With r²SCAN, we obtain for the Σ3 (112)[1-10] symmetric tilt CSL boundary in CsCl-type RhAl with Rh substituted by Ru (substitutional at a Rh site 1.4 Å from the GB plane, one solute per 0.87 nm²) (remark: not checked against measurements) a segregation energy from a substitutional site in bulk RhAl (negative if bound) of 0.34 eV.

With PBE0-D3(BJ)//ωB97X-D3(BJ), we obtain for the gas-phase dissociative electron attachment e⁻ + nBuOH → CH3CH2CH2CH2O + H⁻ (parent molecule: 1-butanol) (remark: not checked against measurements) a thermochemical threshold energy at 0 K of 3.58 eV.

With binary-encounter-Bethe (BEB) theory on Hartree-Fock orbitals with an ωB97M-V threshold, we obtain for gaseous Ta(SH)5 (name: pentakis(sulfanyl)tantalum) (remark: not checked against measurements; Hartree-Fock's electronic state may differ from DFT's) an electron-impact ionization rate coefficient (Maxwellian electrons, kT = 2 eV) of 7.1e-16 m³/s, an electron-impact ionization rate coefficient (Maxwellian electrons, kT = 3 eV) of 5.8e-15 m³/s, an electron-impact ionization rate coefficient (Maxwellian electrons, kT = 5 eV) of 3.7e-14 m³/s and an electron-impact ionization rate coefficient (Maxwellian electrons, kT = 10 eV) of 1.8e-13 m³/s.

Calculations on the elementary step SiHF3* + * → SiHF2* + F* on TaSi2(10-12) with Si termination with rev-vdW-DF2 (remark: a lower path, on which other bonds change too, may exist) yield a Si-F distance in the transition state (breaking bond) of 1.74 Å, a magnitude of the transition state's imaginary frequency (rigid slab) of 65 cm-1, a net Bader charge on the adsorbate in the transition state of -0.35 e and a zero-point correction to the forward barrier of -0.04 eV.

With rev-vdW-DF2 on r2SCAN+rVV10 geometries, we obtain for the reaction Si-O + H2S → Si-SH + H-O of one molecule with one Si-O bond in organosilicate glass (SiCOH) with two methyl groups to three Si (modelled as Si27C18O45H54) (at one 1.63 Å bond picked for a low transition state, with the attacked Si bonded to 4 O, and the leaving O to 2 Si at an angle of 126° to the bond) (remark: the same calculation in r2SCAN+rVV10 missed its lab check on reaction energies; the glass is a bond-switching model) a reaction energy (from the free gas and the empty glass, negative if favourable) of 0.20 eV.

With HSE, we obtain for a germanium interstitial (Ge_i) in diamond-cubic Ge (at the measured lattice, charge +1, spin 1/2, about Cs symmetry, nucleus: Ge with 4 Ge at 2.44 to 2.46 Å, 3.39 Å from the atom with the most spin, mean of 2 alike) (remark: this charge is never the stable one; the isotropic part lacks core polarization) an isotropic ⁷³Ge hyperfine coupling a of -9.74 MHz and an axial ⁷³Ge hyperfine coupling b (A∥ = a + 2b) of -0.33 MHz.

Calculations on interstitial Cl in a stack with an a-Al2O3 dielectric and Mo(110) top and bottom electrodes (interface 1, 2.6 Å from the electrode's surface plane, 8.9×10¹³ /cm²) with HSE (remark: one site in one model) yield a number of Bader electrons that the electrode gains from the defect of -0.48 and a Bader charge of the Cl atom of -0.77 e.

With r2SCAN + Landauer transport, we obtain for the Σ7 (41-50) twin boundary in WC-type MoP (remark: this method missed its lab check on pure metals' clean boundaries; may not be converged) a specific resistance of 3.31 fΩ m², a mean electron reflection probability of 66.5 % and a Landauer conductance per area of 0.2008 ×10¹⁵ S/m².

With ωB97M(2)//PBE0-D3(BJ), we obtain for the gas-phase reaction HfF4 + H2O → HfF3(OH) + HF (remark: not checked against measurements; the saddle lies below the separated products; the barrier from the reactants' complex may be much higher) an activation enthalpy at 298 K (one step, from separated reactants) of 1.6 kJ/mol.

With ωB97X-D3(BJ), we obtain for gaseous Ir(NH2)3 (name: triamidoiridium) a Hirshfeld charge on the Ir atom of 0.16 e and a Hirshfeld charge on each amido ligand of -0.05 e.

Calculations on the reaction [C6H6N]* + Hf(MeCp)2Me2 → Me* + [C6H6N]Hf(MeCp)2Me (Hf(MeCp)2Me2 = dimethylbis(methylcyclopentadienyl)hafnium) at a full inhibitor layer of aniline (bound by aniline + OH* → C6H6N* + H2O; 4.2 per nm²) on amorphous HfO2 with 6.7 OH per nm² (1.19 nm² cell, gas at 10 Pa) with transition-state theory on rev-vdW-DF2//r2SCAN+rVV10 (remark: not checked against measurements; a higher saddle may lie on the way; crowded by its periodic images; from a constrained structure, not a true saddle; one patch of a glass that a learned potential made; with estimated vibrations) yield a Arrhenius activation energy of the reaction from the adsorbed state (250 °C) of 2.35 eV and a log10 of the rate constant of the reaction from the adsorbed state in s⁻¹ (250 °C) of -11.3.

Calculations on the reaction Ru(tmm)(CO)3 → C7H5O3Ru* + H* (by C-H scission; Ru(tmm)(CO)3 = tricarbonyl(trimethylenemethane)ruthenium) at a full inhibitor layer of butanethiol (bound by BuSH → C4H9S* + ½ H2; 5.9 per nm²), less one molecule per cell, on bare (110) face of molybdenum (1.54 nm² of surface per supercell) with optB88-vdW//r2SCAN+rVV10 (remark: not checked against measurements) yield a reaction energy (from the separated reactants to the adsorbed products) of -0.04 eV.